We ran PET-OMat-S (machine-learned potential) on ordered SnS0.5Se0.5 (space group R-3m) and found that its B0 is 51 GPa.
When ZnIn2GeO6 (space group P-6m2) is calculated with MACE-MPA-0 (machine-learned potential), the B0 is 113 GPa.
We ran MACE-MPA-0 (machine-learned potential) on MgCd2CoO4 (space group P3m1) (remark: not the ground state) and found that its B0 is 101 GPa.
We ran MACE-MPA-0 (machine-learned potential) on infinite-layer SrCuO2 (space group P4/mmm) and found that its B0 is 109 GPa.
We ran GFN1-xTB (tight binding) on ordered InP0.5As0.5 (space group R3m) and found that its B0 is 60 GPa.
When PtCoPd (space group P3m1) is calculated with EAM (force field), the B0 is 239 GPa.
When Cd2Hg2STe3 (space group Pm) is calculated with GGA-PBEsol, the B0 is 45 GPa.
We ran GGA-PBEsol on Al4P2AsSb (space group Pmm2) and found that its B0 is 73 GPa.
We ran SevenNet-0 (machine-learned potential) on W3Ni2 (space group P4/mmm) and found that its B0 is 297 GPa.
We ran PET-MAD-S 1.6+D3(BJ) (machine-learned potential) on ordered AlAs0.75Sb0.25 (space group Amm2) and found that its B0 is 64 GPa.
We ran PET-OMat-S (machine-learned potential) on In6AlSb7 (space group Cm) and found that its B0 is 41 GPa.
When Hg3SSeTe (space group P3m1) is calculated with GGA-PBE, the B0 is 40 GPa.
When PtAg3 (space group Pm-3m) is calculated with rev-vdW-DF2, the B0 is 131 GPa.
When Ti6AlN7 (space group C2/m) is calculated with GGA-PBE, the B0 is 271 GPa.
When Sc2InGaO6 (space group Cm) is calculated with SevenNet-0 (machine-learned potential), the B0 is 128 GPa.
When wurtzite indium monophosphide (space group P63mc) is calculated with GFN1-xTB (tight binding), the B0 is 68 GPa. Measurements on InP (cubic, F-43m) find a bulk modulus of 71 GPa.
When h-BN-type magnesium monoxide is calculated with TPSS, the B0 is 130 GPa. As measured, MgO (Fm-3m) has a bulk modulus of 163 GPa (300 K, adiabatic).
We ran SevenNet-0 (machine-learned potential) on LiScO2 (space group Pnma) and found that its B0 is 88 GPa.
We ran PET-OMat-S+D3(BJ) (machine-learned potential) on ordered WS1.5Te0.5 (space group Imm2) and found that its B0 is 53 GPa.
We ran r²SCAN on antifluorite dimagnesium plumbide and found that its B0 is 41 GPa. Experiment gives it a bulk modulus of 38.6 GPa.
When InGa3B2P6 (space group P-4m2) is calculated with PET-OMAD-S (machine-learned potential), the B0 is 98 GPa.
We ran PET-OMat-S (machine-learned potential) on ZrNbTi2O8 (space group C222) and found that its B0 is 174 GPa.
When ordered In0.75Ga0.25P (space group P-43m) is calculated with PET-OMat-S (machine-learned potential), the B0 is 62 GPa.
We ran GGA-PBEsol on zinc-blende CdSe (space group F-43m) and found that its B0 is 52 GPa. In the lab, CdSe (P63mc) shows a bulk modulus of 53.2 GPa (ultrasonics).